First-principles data

As1 Ge2 Tc3 [Pnma]
functional: r²SCAN+rVV10
E<sub>form</sub>: -0.16 eV/atom

Br1 Cl2 In1 [Fddd]
functional: DD-RSH-CAM
theoretical DD-RSH-CAM band gap: 5.67 eV

Y12ScMg45 [R-3m]
functional: r²SCAN
total magnetic moment per atom: 0.00 μ_B/atom

Bi1 O3 Rh1 [I4/m]
functional: r²SCAN
E<sub>form</sub>: -1.01 eV/atom

Cr1 Cu1 P2 S6 [P2<sub>1</sub>/c]
functional: HSE
theoretical E<sub>gap</sub>: 2.31 eV

B1 Bi1 C1 K1 O6 Rb1 [R-3m]
functional: r²SCAN+rVV10
density ρ: 4.65 g cm⁻³
decomposition energy (negative if stable): 36 meV/atom
crystal binding energy relative to isolated atoms: 5.15 eV/atom

Co11 Ga1 [P-3m1], compare: mixture
functional: PBEsol against the same mixture relaxed again
formation energy with respect to competing phases (PBEsol): 26 meV/atom

Ga1 Mg2 Rh1 [Fm-3m]
functional: r²SCAN+rVV10
E<sub>form</sub>: -0.31 eV/atom

Bi2 Ni1 Tb5 [Pnma]
functional: r²SCAN
E<sub>form</sub>: -0.71 eV/atom

Ge1 H8 O16 Si3 Sr4 [P2]
functional: a search for surface states (r²SCAN)
remark: may differ on a face or cut of like energy
theoretical E<sub>g</sub>(surface, semilocal): 4.80 eV

TiBeC [P63/mmc], (10-13) surface
functional: r²SCAN
surface energy per unit area: 2.94 J/m^2

Cs2CaCl4 [I4/mmm]
functional: HSE
theoretical smallest direct band-gap energy E<sub>g</sub>,dir: 6.53 eV

Ac2 N3 Os1(0 0 1) slab [Immm]
functional: r²SCAN+rVV10
WF: 1.80 eV

Co1 Fe4 Sb4 [I4/m]
functional: r²SCAN
E<sub>form</sub>: 0.08 eV/atom

Be1 Bi7 Pd16 [P-1]
functional: GGA-PBEsol
shear modulus μ: 24 GPa
Young modulus: 67 GPa

B6 Mg1 Ti2 [P6/mmm]
functional: r²SCAN
E<sub>form</sub>: -0.80 eV/atom

kusachiite (Bi<sub>2</sub>CuO<sub>4</sub>)
functional: r²SCAN
density ρ: 8.58 g cm⁻³
decomposition energy (negative if stable): -25 meV/atom
crystal binding energy relative to isolated atoms: 3.99 eV/atom
measured: density = 8.56 g/cm³

Ge1 Ni2 Sb1 [P-6m2]
functional: r²SCAN
theoretical E<sub>gap</sub>: 0.00 eV

As1 Cu2 Li1 S4(1 1 0) slab [I-4]
functional: r²SCAN
surface energy per unit area: 0.49 J/m^2

V<sub>4</sub>C<sub>2</sub>H [P-3m1]
functional: r²SCAN
weighted surface energy of the Wulff shape: 1.61 J/m^2
relative area of the most exposed facet family in the Wulff construction: 57 %
flatness of the minimum-surface-energy crystal shape: 2.77
degree of elongation of the equilibrium particle shape: 1
degree of sphericity of the equilibrium crystal habit: 0.72
5 nm particle formation energy: -0.362 eV/atom

Sc7Pd40Sn8Si [I4/mmm], (112) surface
functional: r²SCAN
surface energy per unit area: 1.58 J/m^2

N71 Sb1 W4 [P1], without spin polarization
functional: HSE06+D3
E<sub>form</sub>: 0.68 eV/atom

Hg4 O25 Ta4 Ti6 [P-1]
functional: r²SCANh
density ρ: 7.50 g cm⁻³
decomposition energy (negative if stable): 45 meV/atom

Cd1 In4 P4 Se1 [R3m]
functional: r²SCAN+rVV10
atomic volume: 26.0 Å3/atom